First-principles data

Task: estimate the r²SCAN result for Al$_{6}$InAg$_{2}$Ca$_{3}$ (R-3m).
Answer: electrons per atom (filled shells, Ag 4d) 9.8, band centre from the Fermi level (filled shells, Ag 4d) -5.80 eV, electrons per atom (filled shells, In 5s) 1.2, band centre from the Fermi level (filled shells, In 5s) -5.91 eV, electrons per atom (filled shells, In 5p) 2.6 and band centre from the Fermi level (filled shells, In 5p) -3.01 eV

Q: What does r2SCAN+U give for MoAcO$_{4}$ (I4$_{1}$/a)?
A: The electrons per atom (filled shells, O 2p) is 4.7 and the band centre from the valence band top (filled shells, O 2p) is -4.29 eV.

Q: What does r²SCAN give for Ra(OH)Cl (Pnma)?
A: The electrons per atom (filled shells, O 2p) is 5.3, the band centre from the valence band top (filled shells, O 2p) is -1.36 eV, the electrons per atom (filled shells, H 1s) is 0.3, the band centre from the valence band top (filled shells, H 1s) is -4.25 eV, the electrons per atom (filled shells, Cl 3p) is 5.8 and the band centre from the valence band top (filled shells, Cl 3p) is -1.35 eV.

Q: What does r²SCAN give for Ba2LaCu3O7 (Pmmm)?
A: The electrons per atom (filled shells, Ba 5p) is 5.9, the band centre from the Fermi level (filled shells, Ba 5p) is -10.84 eV, the electrons per atom (filled shells, La 5d) is 1.2, the band centre from the Fermi level (filled shells, La 5d) is -3.25 eV, the electrons per atom (filled shells, La 4f) is 0.3 and the band centre from the Fermi level (filled shells, La 4f) is -2.00 eV.

Q: What does r2SCAN+rVV10 give for double perovskite CuBiCs$_{2}$Cl$_{6}$ (Fm-3m)?
A: The electrons per atom (filled shells, Cs 5p) is 6.0, the band centre from the valence band top (filled shells, Cs 5p) is -8.38 eV, the electrons per atom (filled shells, Bi 6s) is 2.0, the band centre from the valence band top (filled shells, Bi 6s) is -10.78 eV, the electrons per atom (filled shells, Bi 6p) is 1.9 and the electrons per atom (filled shells, Cu 3d) is 9.8.

Task: estimate the r²SCAN result for Ru$_{3}$Mn (Imm2).
Answer: electrons per atom (filled shells, Mn 3d) 5.6, band centre from the Fermi level (filled shells, Mn 3d) -2.96 eV, electrons per atom (filled shells, Ru 4d) 7.2 and band centre from the Fermi level (filled shells, Ru 4d) -3.07 eV

Q: What does r²SCAN give for RuCoAs$_{4}$ (P2/m)?
A: The electrons per atom (filled shells, Co 3d) is 7.9, the band centre from the valence band top (filled shells, Co 3d) is -2.02 eV, the electrons per atom (filled shells, Ru 4d) is 7.3, the band centre from the valence band top (filled shells, Ru 4d) is -2.82 eV, the electrons per atom (filled shells, As 4s) is 1.7 and the band centre from the valence band top (filled shells, As 4s) is -11.31 eV.

Q: What does r2SCAN+rVV10 give for C3H4CuN3S (P21/c)?
A: The electrons per atom (filled shells, Cu 3d) is 9.8, the band centre from the valence band top (filled shells, Cu 3d) is -1.15 eV, the electrons per atom (filled shells, C 2p) is 2.4, the band centre from the valence band top (filled shells, C 2p) is -7.15 eV, the electrons per atom (filled shells, N 2p) is 3.1 and the band centre from the valence band top (filled shells, N 2p) is -6.24 eV.